formula & symmetry & system & method & remark & result \\
\hline
MgCo$_4$Ga$_3$(11$\bar{2}$0) surface & R$\bar{3}$m, #166 & 8.1 Å thick & HSE & doubtful: it includes the strain energy of another functional's geometry & surface energy γ 2.08 J m⁻² \\
BaCrS$_2$(100) surface & P4/nmm, #129 & 11.4 Å thick & r²SCAN & - & surface energy γ 0.65 J m⁻² \\
MnCo$_4$Ga$_5$(110) surface & P4/mmm, #123 & 7.9 Å thick & LDA & - & density of states N(E) averaged over approximately E$_F$ ± 0.2 eV 0.853 states/eV per atom; spin polarisation near the Fermi level -2.87 %; largest on-site spin moment 3.126 μ_B \\
Zr$_3$TiSeTe$_7$ & P3m1, #156 & bismuth dopant on a tellurium site (BiTe) (site 6 of 7), 1 out of 21 & MS0 & doubtful: it includes the strain energy of another functional's geometry & substitution energy 1.50 eV \\
HfTa4Nb5 & P4/mmm & (101) surface, 12.9 Å film & GGA-PBEsol & - & WF 3.83 eV \\
Rb$_2$CuAuCl$_2$Br$_4$ & I4/mmm, #139 & sulfur dopant on a bromine site (SBr), 1 out of 12 & GGA-PBEsol & - & substitution energy 1.86 eV \\
α′-Ag3In & Pm-3m & Mn substituting for In, 1 in 8 & GGA-PBEsol & doubtful & substitution energy 1.01 eV \\
CrRh$_2$Co(100) surface & I4/mmm, #139 & 5.6 Å thick & PET-OMat-S (machine-learned potential) & - & surface energy γ 2.45 J m⁻² \\
ordered Hg$_{0.25}$Zn$_{0.75}$Te & Pmn2$_1$, #31 & gallium dopant on a mercury site (GaHg), 1 out of 4 & HSE & doubtful & substitution energy 0.80 eV \\
Pt$_9$CuIn$_2$ & P4/mmm, #123 & neutral interstitial carbon (C$_\text{i}$), vs. pure elements, 24 atoms/cell & HSE & doubtful: it includes the strain energy of another functional's geometry & E$_f$ 0.95 eV \\
SrMg$_2$Sn$_4$ & P$\bar{1}$, #2 & germanium dopant on a tin site (GeSn) (site 4 of 4), 1 out of 16 & r²SCAN+SOC & - & density of states N(E) averaged over approximately E$_F$ ± 0.4 eV 0.362 states/eV per atom \\
FeRhPd & P4/nmm, #129 & - & GGA-PBEsol & - & incompressibility 210 GPa \\